DFT results

Calculations on a free-standing (-111) film of 6 cation layers cut from monoclinic (P21/c) HfO2 (bare, doped with 2 La for Hf and 1 O vacancy per 44 Å² cell, dopants in the outermost cation layer) with r2SCAN+rVV10 (remark: not checked against measurements; the k-mesh can miss a band edge) yield an E_vac − E_VBM at the surface closest to the dopants of 5.17 eV, an ionisation energy of the far face of 6.84 eV, an EA (surface nearest the dopants) of 1.31 eV, an electron affinity (EA) at the face farther from the dopants of 2.98 eV and a computed band-gap energy (counting any surface states) of 3.86 eV.
With r2SCAN on r2SCAN+rVV10 geometries, we obtain for 2H-MoSe2 (P63/mmc) with Nb on 3.12% of the Mo sites (5.0×10²⁰ cm⁻³) (bulk layered crystal, periodic array of neutral dopants, at the undoped r2SCAN+rVV10 lattice, no spin-orbit coupling) (remark: not checked against measurements) a ratio of doped to pristine band group velocity at the Fermi level, with supercell folding corrected for of 0.96, a band-unfolding weight on the Fermi surface of 81 %, a Nb character of the band at the Fermi surface of 5.5 % and a band weight on replaced host atom (undoped, at FS) of 2.2 %.
Calculations on RuF(ads) on O-precovered Ru(0001) with an O areal density of 11.8 × 10^14 cm⁻² (1.02 nm² of surface per periodic cell) with r2SCAN+rVV10//rev-vdW-DF2 (remark: the same calculation in rev-vdW-DF2 missed its lab check on clean surfaces) yield a formation energy relative to Ru(s), HF(g) and H2(g) of 1.30 eV and an adsorption energy penalty vs. the clean surface (positive = weaker binding) of 1.13 eV.
With r2SCAN+rVV10, we obtain for a full inhibitor layer of butanethiol (bound by BuSH + OH* → C4H9S* + H2O) on amorphous Ta2O5 with 4.7 OH/nm² (inhibitor coverage 3.1 nm⁻² (molecules), 1.27 nm² cell) (remark: one patch of a glass that a learned potential made; the full layer is unfavourable at 200 °C and 100 Pa; the slab has a lower form) a widest opening diameter with the most weakly bound molecule removed of 3.6 angstrom, a fractional surface coverage by the molecules' van der Waals spheres of 0.87, a diameter of the largest gap in the layer of 2.2 angstrom and a mean thickness of the molecular layer, from the surface to each molecule's top atom of 3.6 angstrom.
With r2SCAN+rVV10, we obtain for adsorbed Co cluster of size n = 5 on Ta(110) (lowest-lying isomer found, unreacted with the support) (remark: this method missed its lab check; its magnetic state differs between methods; the reference is hcp Co, though this method puts fcc lower) an energy per atom relative to the bulk metal of 0.18 eV.
With ωB97M-V//ωB97X-D3(BJ), we obtain for gaseous GeMeBr2 (name: dibromo(methyl)germanium) (remark: not checked against measurements) a VIE of 8.52 eV, an adiabatic ionization energy of 7.48 eV, a vertical first electron affinity of 2.14 eV, an EA_ad of 3.02 eV and a first VDE of the corresponding monoanion of 3.58 eV.
Calculations on Nb_6 on 2D hexagonal BN (monolayer) (no chemical reaction with the support) with r2SCAN+rVV10 (remark: this method missed its lab check) yield an energy of the heaped or upright form less the flat-lying form of -1.32 eV.
Calculations on monoclinic (P21/c) Hf0.5Zr0.5O2 with Al on 12.5% of the cation sites, Ge on 6.25% of the cation sites and compensating vacancies on 3.12% of the O sites (stress-free, one quasi-random Hf13Zr13Al4Ge2O62 cell) with r2SCAN+rVV10 yield an εr^S (static, mean) of 19.0, a smallest eigenvalue of the static εr tensor at zero strain change of 16.8, an intermediate principal value of the clamped static dielectric tensor of 18.9 and a maximum principal value of the clamped static dielectric tensor (constant strain) of 21.3.
Calculations on interstitial hydrogen in amorphous indium gallium zinc oxide (In:Ga:Zn = 3:1:1) (simulation cell of 168 atoms, sample ID 1) with HSE06 (relaxed in HSE06) (remark: a learned potential made the glass; not checked against measurements; the RPA puts such levels lower in energy) yield a level depth EC − ε(+1/-1) with each charge at its own most stable site (charge -1 limited to the hydride form) of -1.10 eV and a (+1/-1) charge transition level below the conduction band minimum, between the most stable site of each charge state of -0.63 eV.
With r2SCAN ΔSCF on r2SCAN+rVV10 geometries, we obtain for a surface Mg atom (bonded to 5 O, and to O of the adsorbate; 0.1 Å above the adsorbate-free surface's top heavy atom; one of 2 alike) beside intact adsorbed MoO2Cl2 on pristine MgO(100) (areal coverage of 0.71 per square nanometer) (remark: its lab check passed, but had no case like this; its calibration, in a metal, may not carry over; a bond of the surface opens) a Mg 2p3/2 binding energy (referenced to the vacuum level of the adsorbate-free surface, calibrated to one measured line) of 53.84 eV.
Calculations on the reaction HfCp(NMe2)3 → C11H22HfN3* + H* (by C-H scission; HfCp(NMe2)3 = (cyclopentadienyl)tris(dimethylamido)hafnium) on bare Cu(111) (0.88 nm² cell) with RPBE//r2SCAN+rVV10 (remark: r2SCAN+rVV10 missed its lab check on barriers; crowded by its periodic images) yield an activation energy Ea referenced to the adsorbed state of -0.82 eV.
Calculations on the etch step (*N)3Si(NH2) + HF(g) + H2O(g) → (*N)2SiF(NH2) + *NH + H2O(g) (HF breaking the Si-N back bond, with H2O as the proton's relay) on NH2/NH-terminated a-Si3N4 (4.3 NH2 nm⁻², 4.3 NH nm⁻²) (four-coordinate Si site, Si-N = 1.72/1.75/1.77/1.77 Å in the initial state, 1.77 Å bond dissociates, 1.16 nm² periodic cell) with r2SCAN+rVV10 (remark: not checked against measurements; one patch of a glass that a learned potential made; one site of one small amorphous model; the surface is metastable, as it has a lower form) yield an E(slab with both reactants co-adsorbed) − E(slab) − ΣE(isolated molecules) of -1.40 eV.
Calculations on a C atom (in a molecule with no bond to the surface; bonded to 3 H and N; one of 2 alike) of intact adsorbed SiMe3(NMe2) on hydroxylated α-cristobalite SiO2(101) (single silanols, 4.9 OH/nm²) (areal coverage of 0.61 per square nanometer) with PBEsol ΔSCF on r2SCAN+rVV10 geometries (remark: not checked against measurements) yield a C 1s binding energy shift vs. C bound to 3 H and N in gas-phase DMATMS of 0.00 eV.
Calculations on La/Ta co-substituted Pca2₁ ZrO2 (La on 6.25% of cation sites, Ta on 6.25% of cation sites) (zero external stress, random alloy modelled by one Zr28La2Ta2O64 SQS) with r2SCAN meta-GGA (remark: not checked against measurements) yield a BH of 191 GPa and a G_VRH of 97 GPa.
Calculations on near-interface W_Ga plus F in an a-Al2O3/a-InGaZnO4 stack (0.5 Å deep in a-InGaZnO4, measured from interface 1) with HSE06 hybrid DFT (remark: one site in one model; includes a wider rearrangement of the stack; not checked against measurements) yield an Eb (positive if bound) vs. interstitial F 6.3 Å into amorphous InGaZnO4, EF at the valence band maximum of amorphous InGaZnO4 of -2.27 eV, a binding energy (positive if bound) relative to interstitial F 6.3 Å into the amorphous InGaZnO4, Fermi level at mid-gap of amorphous InGaZnO4 of 0.35 eV and a F dissociation energy to interstitial F 6.3 Å into a-InGaZnO4, EF at the CBM of a-InGaZnO4 of 0.49 eV.
Calculations on polar orthorhombic Hf0.5Zr0.5O2 (space group 29) with cation-site Lu at 6.25% and compensating O vacancies on 1.56% of the O sublattice (unstressed, one Hf15Zr15Lu2O63 special quasi-random structure, single-domain, long axis labelled 1, positive 3 along the polarization relative to the fluorite parent phase) with r2SCAN+rVV10 (remark: not checked against measurements) yield a piezoelectric tensor component d33 of -2.2 pm/V, a piezoelectric tensor component d31 of -1.6 pm/V, a piezoelectric tensor component d32 of -2.5 pm/V, a piezoelectric tensor component d15 of -2.1 pm/V, a piezoelectric tensor component d24 of 7.6 pm/V and a piezoelectric strain coefficient d33,f of a laterally clamped film, along c of -3.51 pm/V.
With DD-PBE0 + transition-state theory with r2SCAN prefactors, we obtain for hydrogen interstitial (H_i) in amorphous In-Zn oxide with In:Zn = 5:1 (simulation cell of 174 atoms, sample ID 2) (remark: a learned potential made the glass; the activation energy is too high, to judge by measurements) an Ea(D) of the defect (q = +1, 100–400 °C) of 1.05 eV and a log₁₀(D₀ / cm² s⁻¹) for charge state +1, 100–400 °C of -1.4.
With PBE0-D3(BJ)//ωB97X-D3(BJ), we obtain for H atom loss from gaseous TaO2H to form TaO2 (remark: not checked against measurements) a dissociation energy at 0 K of 2.90 eV.
Calculations on ruthenium at the hafnium position in m-HfO2 (charge +1, spin 3/2, about C1 symmetry, nucleus: O with 1 Ru at 2.06 Å and 3 Hf at 2.20 to 2.43 Å, 2.06 Å from the atom with the most spin) with r2SCAN on HSE06 geometries (remark: in a test radical the isotropic part was over 25% off the all-electron value) yield a ¹⁷O Fermi contact term of -6.57 MHz and a uniaxial hyperfine constant b of the oxygen-17 nucleus (A∥ = a + 2b) of 3.13 MHz.
Calculations on a surface Ti atom (bonded to 8 Si, and to C of the adsorbate; level with the adsorbate-free surface's top heavy atom) beside intact adsorbed W(CO)6 on bare (001) surface of C54-TiSi2 (areal coverage of 0.64 per square nanometer) with r2SCAN ΔSCF on r2SCAN+rVV10 geometries (remark: its lab check passed, but had no case like this; the thin slab distorts; the surface is metastable, as it has a lower form; its calibration, in a metal, may not carry over; at best metastable, as a reacted form is lower) yield a Ti 2p3/2 binding energy (referenced to the Fermi level, calibrated to one measured line) of 453.88 eV.
With RPBE + harmonic transition-state theory on rescaled r2SCAN geometries and vibrations, we obtain for H migration by the interstitial mechanism in Ti2AlC (space group P63/mmc) (no tunneling, in the slowest direction, along [001]) (remark: not checked against measurements) a common logarithm of the diffusion constant in m² s⁻¹ at 100 °C of -30.7, a common logarithm of the diffusion constant in m² s⁻¹ at 400 °C of -19.2, a common logarithm of the diffusion constant in m² s⁻¹ at 800 °C of -14.0, an Arrhenius activation energy Ea of diffusion at 400 °C of 1.89 eV and a log₁₀ of the diffusivity prefactor in m²/s at 400 °C of -5.1.
Calculations on the gas-phase reaction YCp3(OMe2) → YCp3 + Me2O with r2SCAN-D4//PBE0-D3(BJ) (remark: not checked against measurements) yield a bond dissociation energy at 298 K (as an enthalpy) of 47.9 kJ mol⁻¹.
Calculations on an Mo atom dissolved interstitially in amorphous Ir45Ta55 (atom relaxed after insertion at the largest voids, unweighted mean over sites) with r2SCAN meta-GGA (remark: this method missed its lab check; a learned potential made the glass; single hops understate the barrier to diffusion) yield a minimum migration energy for one hop of 1.57 eV.
Calculations on the reaction Al-O + CH3OH → Al-OCH3 + H-O of one molecule with one Al-O bond in Al2O3 glass (one scissile bond of 1.72 Å chosen for a low-energy product, 4 O around the attacked Al, 3 Al around the leaving O at 127° and 148° to the scissile bond) with r2SCAN on r2SCAN+rVV10 geometries (remark: the same calculation in r2SCAN+rVV10 missed its lab check on reaction energies; a learned potential made the glass; other bonds change too; the search is unsure in glasses with a metal; the molecule falls apart with no barrier; the attacked bond doesn't fully break) yield an overall reaction energy from the free gas molecule and guest-free glass to the product (negative if downhill) of 0.37 eV.